Simulation summary

GB diffusion of Re in the Σ5 (310)[001] symmetric tilt GB of fcc Rh; r²SCAN (remark: this method missed its lab check); relative energy of substitutional Re, referenced to the most stable Re state there: 0.00 eV; ΔE(Re_Rh–V_Rh) vs. the lowest-energy Re configuration there: 1.50 eV; relative energy of the Re interstitial or interstitialcy, referenced to the most stable Re state there: 1.17 eV
diffusive transport of rhenium along the Σ5[001](210) symmetric tilt GB in molybdenum (bcc); GGA-PBEsol (remark: the same calculation in r2SCAN missed its lab check); relative energy of substitutional Re, referenced to the most stable Re state there: 0.00 eV; relative energy of the Re interstitial or interstitialcy, referenced to the most stable Re state there: 1.84 eV